DFT (PBEsol) predicts that BaTa2Sb2O11 (Cm) (remark: doubtful) has a hole effective mass (harmonic mean over directions) of 5.038 m_0.
WC gives MnTiF6 (Fm-3m) (-1.5% biaxial strain in the (111) plane) (remark: doubtful) a hole effective mass (harmonic mean over directions) of 1.361 m_0.
rVV10 gives C18H10Cl2O2S2 (P2_1/c, #14) a hole effective mass (harmonic mean over directions) of 3.055 m_0.
HSE06+D3(BJ) gives C12H24N2S2 (P-1) (remark: doubtful) a hole effective mass (harmonic mean over directions) of 8.259 m_0.
r2SCAN+rVV10 gives C4H8Cl2N8Zn (P2_1/c, #14) (at 3 GPa) a hole effective mass (harmonic mean over directions) of 6.210 m_0.
TASK gives KPH (P1, #1) (-1.5% uniaxial deformation along [100]) (remark: doubtful) a hole effective mass (harmonic mean over directions) of 1.999 m_0.
r2SCAN+rVV10 gives C10H8Br2F2N2Pd (P-1, #2) (remark: doubtful) a hole effective mass (harmonic mean over directions) of 3.309 m_0.
r2SCAN+rVV10 predicts that Ga4PAsSb2 (Amm2, #38) has a hole effective mass (harmonic mean over directions) of 0.077 m_0 and a median photon energy hν for optical transitions of 3.722 eV.
rVV10 gives C4H12Br6O4Ta2 (P-1) (at 1 GPa) (remark: doubtful) a hole effective mass (harmonic mean over directions) of 3.295 m_0.
HSE06+D3(BJ) gives C10H6Tl2F4N4 (C2/m, #12) (at 2 GPa) (remark: doubtful) a hole effective mass (harmonic mean over directions) of 2.222 m_0.
SOGGA predicts that Cd2Pb2SeTe3 (Amm2, #38) has a hole effective mass (harmonic mean over directions) of 0.513 m_0 and a median photon energy hν for optical transitions of 3.466 eV.
PBEsol+D3(BJ) gives stannic fluoride (C2/c, #15) a hole effective mass (harmonic mean over directions) of 1.473 m_0.
DFT (PBEsol) predicts that Mg2CuScS4 (I-42m, #121) has a hole effective mass (harmonic mean over directions) of 1.768 m_0, a shear modulus (VRH average) of 16.04 GPa, a Hill-averaged Young's modulus of 44.54 GPa, a C11 of 77.87 GPa and a C12 of 58.76 GPa.
r2SCAN+D3(BJ) gives C12F8N4O2 (C2/m, #12) (remark: doubtful) a hole effective mass (harmonic mean over directions) of 4.457 m_0.
r2SCAN+D3(BJ) gives CH4N2Se (P2_12_12, #18) (remark: doubtful) a hole effective mass (harmonic mean over directions) of 1.531 m_0.
DFT (PBEsol) gives copper aluminium ditelluride (I-42d, #122) (-0.75% uniaxial deformation along [001]) a hole effective mass (harmonic mean over directions) of 0.239 m_0, an E_strain of 0.217 meV atom⁻¹ and a uniaxial stress (tension positive) of -0.328 GPa.
rev-vdW-DF2 predicts that montroydite (mercury monoxide) has a hole effective mass (harmonic mean over directions) of 1.270 m_0.
rev-vdW-DF2 predicts that orthorhombic bismuth sulphide (+1.5% (100) biaxial strain) has a hole effective mass (harmonic mean over directions) of 1.501 m_0, an E_strain of 2.760 meV atom⁻¹ and a mean biaxial stress (tension positive) of 1.208 GPa.
r2SCAN+D3(BJ) predicts that C9H9ClN2O2 (P-1, #2) (+2.4% biaxial (001) strain at constant perpendicular cell length) has a hole effective mass (harmonic mean over directions) of 2.811 m_0, an E_strain of 0.896 meV atom⁻¹ and a mean biaxial stress (tension positive) of 0.548 GPa.
HSE06 hybrid DFT predicts that HgZnO2 (R-3m) (remark: doubtful) has a hole effective mass (harmonic mean over directions) of 1.196 m_0.
r2SCAN meta-GGA gives InAl2N3 (Amm2, #38) a hole effective mass (harmonic mean over directions) of 0.809 m_0.
GLLB-SC gives CaSn2S3 (I4/mmm, #139) a hole effective mass (harmonic mean over directions) of 0.109 m_0.
DFT (PBEsol) predicts that SrZrTeO6 (P312, #149) has a hole effective mass (harmonic mean over directions) of 5.495 m_0, a shear modulus (VRH average) of 41.95 GPa, a Hill-averaged Young's modulus of 109.2 GPa, a C11 of 208.4 GPa and a C12 of 108.8 GPa.
DFT-LDA gives C6H6INO (P21) a hole effective mass (harmonic mean over directions) of 1.488 m_0.